tetragonal Fe4Ni3 (space group I4/mmm) / DFT (r2SCAN) / avg. imaginary dielectric constant from band-to-band transitions (800–2500 nm): 16.8 / ⟨σ_abs⟩/V over the 700–1350 nm band for a small sphere in H₂O: 5.6 μm² per μm³ / ⟨σ_abs⟩/V over the 400–700 nm band for a small sphere in H₂O: 13.4 μm² per μm³
rhombohedral Sc3Mg8 (space group R-3m) / r2SCAN+rVV10 / avg. imaginary dielectric constant from band-to-band transitions (800–2500 nm): 41.9 / ⟨σ_abs⟩/V over the 700–1350 nm band for a small sphere in H₂O: 4.6 μm² per μm³ / ⟨σ_abs⟩/V over the 400–700 nm band for a small sphere in H₂O: 20.7 μm² per μm³
Ca3RhC4 (space group C2/m) / DFT (r2SCAN) / avg. imaginary dielectric constant from band-to-band transitions (800–2500 nm): 7.5 / ⟨σ_abs⟩/V over the 700–1350 nm band for a small sphere in H₂O: 10.03 μm² per μm³ / ⟨σ_abs⟩/V over the 400–700 nm band for a small sphere in H₂O: 14.7 μm² per μm³
InTaSe2 (space group P-6m2) / r2SCAN+rVV10 / avg. imaginary dielectric constant from band-to-band transitions (800–2500 nm): 25.3 / ⟨σ_abs⟩/V over the 700–1350 nm band for a small sphere in H₂O: 9.26 μm² per μm³ / ⟨σ_abs⟩/V over the 400–700 nm band for a small sphere in H₂O: 17.8 μm² per μm³
zirconium carbosulfide MAX phase (space group P6_3/mmc) / DFT (r2SCAN) / avg. imaginary dielectric constant from band-to-band transitions (800–2500 nm): 34.5 / ⟨σ_abs⟩/V over the 700–1350 nm band for a small sphere in H₂O: 5.7 μm² per μm³ / ⟨σ_abs⟩/V over the 400–700 nm band for a small sphere in H₂O: 22.2 μm² per μm³
orthorhombic Sc3Cu4Ge4 (space group Immm) / DFT (r2SCAN) / avg. imaginary dielectric constant from band-to-band transitions (800–2500 nm): 20.6 / ⟨σ_abs⟩/V over the 700–1350 nm band for a small sphere in H₂O: 4.9 μm² per μm³ / ⟨σ_abs⟩/V over the 400–700 nm band for a small sphere in H₂O: 11.3 μm² per μm³
orthorhombic Pt2MnSi (space group Cmcm) / DFT (r2SCAN) / avg. imaginary dielectric constant from band-to-band transitions (800–2500 nm): 14.9 / ⟨σ_abs⟩/V over the 700–1350 nm band for a small sphere in H₂O: 6.3 μm² per μm³ / ⟨σ_abs⟩/V over the 400–700 nm band for a small sphere in H₂O: 13.3 μm² per μm³
tetragonal Sc4Pt3Al16 (space group P4/mmm) / DFT (r2SCAN) / avg. imaginary dielectric constant from band-to-band transitions (800–2500 nm): 31.4 / ⟨σ_abs⟩/V over the 700–1350 nm band for a small sphere in H₂O: 3.7 μm² per μm³ / ⟨σ_abs⟩/V over the 400–700 nm band for a small sphere in H₂O: 11.8 μm² per μm³
rhombohedral Mn2Pd4AlSn (space group R-3m) / DFT (r2SCAN) / avg. imaginary dielectric constant from band-to-band transitions (800–2500 nm): 26.0 / ⟨σ_abs⟩/V over the 700–1350 nm band for a small sphere in H₂O: 5.5 μm² per μm³ / ⟨σ_abs⟩/V over the 400–700 nm band for a small sphere in H₂O: 27.9 μm² per μm³
Ni6ZnSn (space group Fm-3m) / DFT (r2SCAN) / avg. imaginary dielectric constant from band-to-band transitions (800–2500 nm): 61.7 / ⟨σ_abs⟩/V over the 700–1350 nm band for a small sphere in H₂O: 3.29 μm² per μm³ / ⟨σ_abs⟩/V over the 400–700 nm band for a small sphere in H₂O: 20.1 μm² per μm³
orthorhombic La3IrSn (space group Pnma) / DFT (r2SCAN) / avg. imaginary dielectric constant from band-to-band transitions (800–2500 nm): 22.5 / ⟨σ_abs⟩/V over the 700–1350 nm band for a small sphere in H₂O: 6.3 μm² per μm³ / ⟨σ_abs⟩/V over the 400–700 nm band for a small sphere in H₂O: 15.8 μm² per μm³
monoclinic Sr2Pt2In (space group C2/c) / DFT (r2SCAN) / avg. imaginary dielectric constant from band-to-band transitions (800–2500 nm): 34.1 / ⟨σ_abs⟩/V over the 700–1350 nm band for a small sphere in H₂O: 5.5 μm² per μm³ / ⟨σ_abs⟩/V over the 400–700 nm band for a small sphere in H₂O: 23.6 μm² per μm³
Sr3YIr8 (space group P-4m2) / DFT (r2SCAN) / avg. imaginary dielectric constant from band-to-band transitions (800–2500 nm): 58.1 / ⟨σ_abs⟩/V over the 700–1350 nm band for a small sphere in H₂O: 2.7 μm² per μm³ / ⟨σ_abs⟩/V over the 400–700 nm band for a small sphere in H₂O: 13.9 μm² per μm³
tetragonal Fe4Al3Si (space group I4/mmm) / DFT (r2SCAN) / avg. imaginary dielectric constant from band-to-band transitions (800–2500 nm): 18.2 / ⟨σ_abs⟩/V over the 700–1350 nm band for a small sphere in H₂O: 6.9 μm² per μm³ / ⟨σ_abs⟩/V over the 400–700 nm band for a small sphere in H₂O: 18.3 μm² per μm³
trigonal DyTh3Pd12 (space group P-3m1) / DFT (r2SCAN) / avg. imaginary dielectric constant from band-to-band transitions (800–2500 nm): 13.9 / ⟨σ_abs⟩/V over the 700–1350 nm band for a small sphere in H₂O: 4.0 μm² per μm³ / ⟨σ_abs⟩/V over the 400–700 nm band for a small sphere in H₂O: 8.3 μm² per μm³
L12 Fe3Ge / r2SCAN+rVV10 / avg. imaginary dielectric constant from band-to-band transitions (800–2500 nm): 31.2 / ⟨σ_abs⟩/V over the 700–1350 nm band for a small sphere in H₂O: 5.2 μm² per μm³ / ⟨σ_abs⟩/V over the 400–700 nm band for a small sphere in H₂O: 17.6 μm² per μm³
FeB-type HfB (space group Pnma) / DFT (r2SCAN) / avg. imaginary dielectric constant from band-to-band transitions (800–2500 nm): 12.2 / ⟨σ_abs⟩/V over the 700–1350 nm band for a small sphere in H₂O: 8.4 μm² per μm³ / ⟨σ_abs⟩/V over the 400–700 nm band for a small sphere in H₂O: 14.1 μm² per μm³
orthorhombic La3Ga3Al (space group Imm2) / r2SCAN+rVV10 / avg. imaginary dielectric constant from band-to-band transitions (800–2500 nm): 30.4 / ⟨σ_abs⟩/V over the 700–1350 nm band for a small sphere in H₂O: 5.7 μm² per μm³ / ⟨σ_abs⟩/V over the 400–700 nm band for a small sphere in H₂O: 16.4 μm² per μm³
NbPtGe (space group Pnma) / DFT (r2SCAN) / avg. imaginary dielectric constant from band-to-band transitions (800–2500 nm): 29.1 / ⟨σ_abs⟩/V over the 700–1350 nm band for a small sphere in H₂O: 4.3 μm² per μm³ / ⟨σ_abs⟩/V over the 400–700 nm band for a small sphere in H₂O: 11.8 μm² per μm³
tetragonal Sc4Bi2O (space group I4/mmm) / DFT (r2SCAN) / avg. imaginary dielectric constant from band-to-band transitions (800–2500 nm): 24.6 / ⟨σ_abs⟩/V over the 700–1350 nm band for a small sphere in H₂O: 9.3 μm² per μm³ / ⟨σ_abs⟩/V over the 400–700 nm band for a small sphere in H₂O: 13.1 μm² per μm³
tetragonal Ta5Mo4Fe (space group P4/mmm) / DFT (r2SCAN) / avg. imaginary dielectric constant from band-to-band transitions (800–2500 nm): 46.4 / ⟨σ_abs⟩/V over the 700–1350 nm band for a small sphere in H₂O: 4.305 μm² per μm³ / ⟨σ_abs⟩/V over the 400–700 nm band for a small sphere in H₂O: 12.7 μm² per μm³
orthorhombic Ta3SiC (space group Cmcm) / DFT (r2SCAN) / avg. imaginary dielectric constant from band-to-band transitions (800–2500 nm): 39.0 / ⟨σ_abs⟩/V over the 700–1350 nm band for a small sphere in H₂O: 4.3 μm² per μm³ / ⟨σ_abs⟩/V over the 400–700 nm band for a small sphere in H₂O: 13.2 μm² per μm³
tetragonal YCoGa3Ge (space group I4mm) / DFT (r2SCAN) / avg. imaginary dielectric constant from band-to-band transitions (800–2500 nm): 35.8 / ⟨σ_abs⟩/V over the 700–1350 nm band for a small sphere in H₂O: 4.7 μm² per μm³ / ⟨σ_abs⟩/V over the 400–700 nm band for a small sphere in H₂O: 10.8 μm² per μm³
rhombohedral Sr2RhGa (space group R3m) / DFT (r2SCAN) / avg. imaginary dielectric constant from band-to-band transitions (800–2500 nm): 21.8 / ⟨σ_abs⟩/V over the 700–1350 nm band for a small sphere in H₂O: 11.7 μm² per μm³ / ⟨σ_abs⟩/V over the 400–700 nm band for a small sphere in H₂O: 30.3 μm² per μm³